DFT results

Task: estimate the r2SCAN+rVV10 result for Ru adatom on free-standing graphene with a F-passivated six-atom pore (one ring missing), one F on each of the 6 rim atoms (at the transition state for crossing the sheet) (remark: the highest hop lies on one face, not in the crossing).
Answer: vertical distance from the sheet midplane 1.81 Å, Bader partial charge of ruthenium 0.73 e, Hirshfeld moment on Ru 2.15 Bohr magnetons, total spin magnetic moment 2 Bohr magnetons, shortest ruthenium–carbon distance 1.99 Å and shortest ruthenium–fluorine distance 2.10 Å

Q: What does ωB97X-D3(BJ) give for the reactant complex of the gas-phase ligand exchange SiH3N(CH3)2 + Zn(C2H5)2 → SiH3CH2CH3 + Zn(N(CH3)2)(C2H5) (singlet)?
A: The d(Zn–N) for the bond formed by the reaction is 2.34 Å and the Mayer bond index of the Zn-N bond that the reaction creates is 0.16.

Task: estimate the RPBE//r2SCAN+rVV10 result for the etch step (*Si)SiBr3 + HF(g) + H2O(g) → *SiH + H2O(g) + SiBr3F(g) (HF breaking the last Si-Si back bond, with H2O as the proton's relay) on Si(111), with one H on each top Si atom (1.15 nm² cell) (remark: not checked against measurements).
Answer: coadsorption energy of the two molecules before reaction (negative = bound) -0.30 eV, reaction energy from the separated reactants to the separated products -1.45 eV, reaction energy with products still adsorbed, relative to the separated reactants -1.25 eV and total desorption energy of both gaseous products -0.20 eV

Task: estimate the rev-vdW-DF2 result for CCOH adsorbed on Rh(211).
Answer: net Bader charge of the adsorbate -0.45 e, Δφ on adsorption at 1.07 nm² per adsorbate -0.12 eV and maximum harmonic vibrational wavenumber of the adsorbate 3529 cm-1

Q: What does ωB97M-V//ωB97X-D3(BJ) give for the gas-phase ion-pair formation e⁻ + SeH(OMe) → Se(OMe)⁺ + H⁻ + e⁻ (remark: not checked against measurements)?
A: The thermochemical threshold at 0 K is 10.90 eV.

Task: estimate the r2SCAN meta-GGA result for interstitial H in amorphous In-Ga oxide (In:Ga = 1:5) (mean over sites) (remark: a learned potential made the glass; not checked against measurements; the RPA puts such levels lower in energy; some of its traps are shallow in r2SCAN, and may ionise in a larger cell).
Answer: (+1/-1) level's depth below the conduction band minimum -0.57 eV and (+1/-1) charge transition level below the conduction band minimum, after any downhill hop in each charge state -0.59 eV

Task: estimate the r2SCAN meta-GGA result for an In atom (bonded to 4 O and 1 H; to 5 O without the defect; 1.97 Å from the defect) at an O vacancy holding one H (charge +1; as H on metal; the missing O was bonded to 2 In and 1 Ga; nearest metals Ga at 1.7 Å, In at 2.0 Å, In at 2.4 Å, Ga at 3.3 Å and Zn at 3.8 Å) in underdense amorphous InGaZnO4 of density 4.75 g/cm³ (remark: not checked against measurements; a learned potential made the glass; without the cell's charged background, about 0.2 eV higher per unit of positive charge; with the core hole its sign may differ).
Answer: In 1s binding energy shift in the initial-state approximation, relative to the In mean in the pristine film 0.42 eV and initial-state ΔBE(In 1s) vs. the same atom without the defect 0.70 eV

Task: estimate the rev-vdW-DF2 result for tetragonal Pt3Al (space group P4/mbm) (remark: not checked against measurements).
Answer: formation free energy at 200 °C including harmonic vibrational contributions -0.689 eV atom⁻¹, formation free energy at 300 °C including harmonic vibrational contributions -0.688 eV atom⁻¹ and formation free energy at 400 °C including harmonic vibrational contributions -0.686 eV atom⁻¹

Q: What does B2GP-PLYP-D3(BJ)//ωB97X-D3(BJ) give for the polar dissociation of an isolated AlH3(OH2) molecule to AlH2(OH2)⁺ and H⁻ by electron impact (remark: not checked against measurements)?
A: The thermochemical threshold at 0 K is 8.67 eV.

Q: What does transition-state theory on HSE06-D3(BJ)//r2SCAN+rVV10 give for the reaction N-H* + B2H6 → N-B2H5* + H2 on amorphous Si3N4 with 4.3 NH2 and 4.3 NH per nm² (1.16 nm² cell, gas at 10 Pa) (remark: r2SCAN+rVV10 missed its lab check on sticking probabilities; a higher saddle may lie on the way; its edge-sharing tetrahedra may be unusually reactive; one patch of a glass that a learned potential made; other bonds change too; the saddle may be that of another motion; the slab has a lower form; with estimated vibrations)?
A: The log10(k/s⁻¹) from the adsorbed state at 250 °C is -7.4.

Q: What does a collision-limit estimate on ωB97M(2)//PBE0-D3(BJ) give for the gas-phase reaction Cu(nacnac)(C2Me2) → Cu(nacnac) + butyne (C2Me2: 2-butyne, butyne: 2-butyne, nacnac: N,N'-dimethyl-2,4-pentanediiminato) (remark: not checked against measurements)?
A: The log10 of an upper bound on the high-pressure rate constant in s⁻¹ at 200 °C is 4.5, the log10 of an upper bound on the high-pressure rate constant in s⁻¹ at 300 °C is 6.9 and the log10 of an upper bound on the high-pressure rate constant in s⁻¹ at 400 °C is 8.7.

Q: What does HISS give for N on C's site with added H near the interface of SiO2 on 4H-SiC(11-20) (interface 1, 2.4 Å inside the 4H-SiC) (remark: one site in one model; shallow levels aren't counted; the passivant doesn't stay bonded at the defect; its depth differs with its charge)?
A: The thermodynamically stable charge state with E_F at the 4H-SiC valence band maximum is 2 e and the stable charge state for E_F at the 4H-SiC conduction band minimum is 0.00 e.

Q: What does transition-state theory on r2SCAN+rVV10 give for the reaction O-H* + AlHMe2 → O-AlHMe* + CH4 (AlHMe2 = hydridodimethylaluminium) on methyl-functionalized amorphous SiO2 (model of SiOCH) with 2.8 Si-CH3/nm² and 1.4 OH/nm² (surface cell area 1.45 nm², p = 10 Pa) (remark: this method missed its lab check on sticking probabilities; one patch of a glass that a learned potential made; the slab may have a lower form; with estimated vibrations)?
A: The log10 of the frequency factor for reaction of the adsorbed molecule in s⁻¹ at 250 °C is 12.6 and the log10(k/s⁻¹) from the adsorbed state at 250 °C is 8.4.

Task: estimate the r2SCAN-D4//ωB97X-D3(BJ) result for the gas-phase dissociative electron attachment e⁻ + Ru(Me-amd)2(CO) → Ru(Me-amd)(CO)⁻ + Me-amd (Me-amd: N,N'-dimethylacetamidinato) (remark: not checked against measurements).
Answer: thermochemical threshold at 0 K 2.44 eV

Task: estimate the DFT-LDA result for Hf0.5Zr0.5O2 in the tetragonal P42/nmc structure with Y replacing 6.25% of the cations, charge-balanced by vacancies on 1.56% of the O sites (polar-phase (001) in-plane lattice, ε_∥ = -2%, this phase in its lowest-energy epitaxial orientation, single quasirandom Hf15Zr15Y2O63 supercell) (remark: not checked against measurements).
Answer: pseudocubic short-axis length 4.912 Å, pseudocubic lattice parameter b_pc, with a_pc ≤ b_pc ≤ c_pc 5.074 Å and long-axis lattice parameter of the pseudocubic cell 5.103 Å

Task: estimate the r2SCAN on HSE06 geometries result for Cl on O's site next to interstitial H in alpha-Al2O3 (space group R-3c) (charge +1, spin 1/2, about C1 symmetry, nucleus: O with 4 Al at 1.87 to 1.99 Å and 1 H at 2.00 Å, 2.0 Å from the atom with the most spin) (remark: this charge is never the stable one; in a test radical the isotropic part was over 25% off the all-electron value).
Answer: ¹⁷O A_iso -42.2 MHz and anisotropic ¹⁷O hyperfine coupling constant b (A∥ = a + 2b) -10.9 MHz

Q: What does GGA-PBEsol give for Pd3As (space group I-4) (r2SCAN structure)?
A: The specific Sharvin conductance, (001) plane is 0.396 ×10¹⁵ S/m², the specific Sharvin conductance, (100) plane is 0.242 ×10¹⁵ S/m², the specific Sharvin conductance, (110) plane is 0.246 ×10¹⁵ S/m², the specific Sharvin conductance, (101) plane is 0.375 ×10¹⁵ S/m² and the specific Sharvin conductance, (111) plane is 0.360 ×10¹⁵ S/m².

Q: What does LAK on r2SCAN geometries give for an O atom (bonded to 3 In and 1 Zn; 3.36 Å from the defect) at interstitial H (charge -1; as H on metal; nearest metals In at 1.8 Å, In at 2.3 Å, In at 2.4 Å, Zn at 2.7 Å and In at 3.4 Å) in amorphous 5:1:3 indium-gallium-zinc oxide (remark: such values missed their lab check; a learned potential made the glass; usually not the lowest form at this charge; includes a lasting rearrangement of the glass)?
A: The ¹⁷O NMR quadrupolar coupling parameter C_Q is 2.39 MHz.

Task: estimate the HSE06-D3(BJ)//r2SCAN+rVV10 result for the reaction SiCl4(g) → SiCl3* + Cl* (dissociative adsorption) at two bonded surface atoms (bare Ge and bare Ge) on otherwise hydrogen-covered germanium (110) surface (cell cross-section 1.36 nm² parallel to the surface) (remark: r2SCAN+rVV10 missed its lab check on barriers).
Answer: forward reaction barrier from the adsorbed state 0.60 eV, transition state energy with respect to the isolated reactants 0.06 eV, reverse barrier 1.83 eV and E_a,overall (largest energy increase from any state to a later one) 0.60 eV

Task: estimate the r2SCAN meta-GGA result for the 102 O atoms in amorphous GaZnO_x (Ga/Zn = 5/1) (quenched structure 1, no defects) (remark: not checked against measurements; a learned potential made the glass).
Answer: standard deviation of per-atom O 1s binding-energy shifts in the initial-state approximation 0.39 eV, most negative initial-state O 1s XPS chemical shift from the mean binding energy -1.07 eV and highest initial-state O 1s binding energy minus the mean for the same atoms 0.94 eV

Task: estimate the r2SCAN+rVV10 result for a coherent epitaxial Zn film on Ir(110) (1 ML).
Answer: work function, φ 4.26 eV, shortest interfacial bond length to substrate Ir 2.60 Å, q_Bader per atom (first layer) 0.39 e and absolute Hirshfeld spin moment per atom of the top layer 0.00 Bohr magnetons

Q: What does PBE0-D3(BJ)/SMD//B3LYP-D4 give for the reaction H3PO4 + SiF3(OGe(OH)3) → SiF3(OP(O)(OH)2) + Ge(OH)4 in aqueous solution (pure water as a continuum only, non-dissociated solutes at 1 mol/L) (remark: checked against only a few measurements)?
A: The reaction Gibbs energy Δ_rG at 25 °C is 20.2 kJ mol⁻¹.

Task: estimate the r2SCAN+SOC result for rhombohedral Ca2Pd3Ge (space group R-3m) (remark: not checked against measurements).
Answer: Fermi surface area (both spin channels included) 14.8 Å⁻², v_F (Fermi-surface average) 7.21 ×10⁵ m/s and g(E_F), electronic density of states per atom at the Fermi level 0.266 states/(eV atom)

Task: estimate the optB88-vdW//rev-vdW-DF2 result for an adlayer of EtCp on Ru(10-11) (0.93 nm² cell) (remark: not checked against measurements; a forced packing, past saturation).
Answer: average formation energy per adsorbate with respect to CH4 and H2 gases, 4.3 adsorbates/nm² 5.88 eV

Task: estimate the ωB97M-V/SMD//B3LYP-D4 result for the aq. reaction producing SiHF(SiH3)2 + GeH4 from HF + SiH(GeH3)(SiH3)2 (pure water as a continuum only, non-dissociated solutes at 1 mol/L) (remark: checked against only a few measurements; the continuum hydrates HF too weakly).
Answer: reaction Gibbs energy Δ_rG at 25 °C -77.3 kJ mol⁻¹ and reaction electronic energy -67.2 kJ mol⁻¹

Q: What does DD-RSH-CAM give for C_i in rutile magnesium fluoride (remark: the guest may have taken a host atom's site)?
A: The nearest-neighbour distance d_NN of C (neighbour: Mg), charge -3 is 2.09 Å.

Q: What does PBEsol ΔSCF on r2SCAN+rVV10 geometries give for a surface Si atom (bonded to 2 Si and 4 Ti, and to Si of the adsorbate; 0.2 Å below the adsorbate-free surface's top heavy atom) beside intact adsorbed trisilylamine on bare C54-TiSi2(001) (coverage 0.64 per nm²) (remark: its lab check passed, but had no case like this; the thin slab distorts; the surface is metastable, as it has a lower form; at best metastable, as a reacted form is lower; a bond of the surface opens)?
A: The E_B(Si 2p3/2) (E_F = 0, calibrated to one experimental line) is 99.17 eV and the Si 2p3/2 binding energy shift relative to the substrate peak is 0.01 eV.

Task: estimate the r2SCAN meta-GGA result for Cu_i in amorphous Mo2C (atom relaxed after insertion at the largest voids, unweighted mean over sites) (remark: not checked against measurements; a learned potential made the glass).
Answer: E_sol vs. bulk Cu 1.18 eV

Q: What does rev-vdW-DF2 give for SiH3F on Si-terminated RhSi(011) (MnP prototype, axes b < a < c) (remark: some starts fell apart, so it may be short-lived)?
A: The ΔZPE_ads is -0.01 eV, the net Bader charge of the adsorbate is -0.11 e, the Δφ on adsorption at 1.58 nm² per adsorbate is -0.05 eV and the maximum harmonic vibrational wavenumber of the adsorbate is 2163 cm-1.

Task: estimate the ωB97X-D3(BJ) result for the transition state of the gas-phase reaction Ru(C2H5)Cp(CO) + SiH3OH → RuH(OSiH3)(C2H5)Cp(CO) (singlet path; second reactant: a molecular model of a lone silanol, in its smallest model; surface modeled: silica).
Answer: breaking hydrogen–oxygen bond distance 1.43 Å, Mayer bond index of the breaking H···O bond 0.23, incipient Ru–H bond distance 1.60 Å, Mayer bond order of the forming Ru-H bond 0.62, incipient Ru–O bond distance 2.14 Å and Mayer bond order of the forming Ru-O bond 0.47

Task: estimate the scalar-relativistic r2SCAN result for an isolated neutral P–W atom pair (lowest electronic state found, unrestricted calculation).
Answer: net number of unpaired electrons at 0.6 Å 1, net number of unpaired electrons at 0.7 Å 1, net number of unpaired electrons at 0.8 Å 1, net number of unpaired electrons at 0.9 Å 1, net number of unpaired electrons at 1 Å 1 and net number of unpaired electrons at 1.1 Å 1

Task: estimate the RPBE//r2SCAN+rVV10 result for the reaction OH(surface) + HF(g) → F(surface) + H2O(g) on hydroxylated monoclinic ZrO2(-111), with 4.5 bridging OH per nm², after replacing 4.5 OH per nm² by F (1.33 nm² cell) (remark: not checked against measurements).
Answer: average reaction energy from zero to this coverage -0.55 eV and mean reaction energy between 3.0 nm⁻² and this coverage -0.49 eV